Calculations on Ni on Ga's site at the perfect screw dislocation in GaP [F-43m] (Burgers vector 1/2⟨110⟩, line along ⟨110⟩, core structure: glide set, reconstructed with a double period, one defect per 15.4 Å of line) with DFT-r2SCAN yield a Ni nearest-neighbour distance at the dislocation core (q = -1) of 2.22 Å, a Löwdin Q(Ni), core site, charge state -1 of 0.61 e, a separation between the most favourable binding site and the centre of the dislocation core in charge state -1 of 2.6 Å and an excess Voronoi volume of its most stable site in the clean dislocation core, for charge state -1 of 6.3 %.
With DFT-r2SCAN, we obtain for an extra Ni atom in amorphous MgSiO3 (charge 0, mean over cells' lowest sites) (remark: this method missed its lab check; a learned potential made the glass) a separation of the nickel atom from its closest neighbor of 1.85 Å.
With DFT-r2SCAN, we obtain for an extra Ni atom in amorphous Hf2Si2O5N2 (charge -1, mean over cells' lowest sites) (remark: this method missed its lab check; a learned potential made the glass) a separation of the nickel atom from its closest neighbor of 1.96 Å.